Calculated properties

Crystal; Space group; Case; Method; Density of states within about 0.2 eV of the Fermi level [states/eV per atom]
(010)-oriented NbTa2CN2 surface; Amm2; 4.6 Å thick film; LDA; 0.982
(001)-oriented B1 HfN surface; -; 11.4 Å thick film; PBEsol; 0.305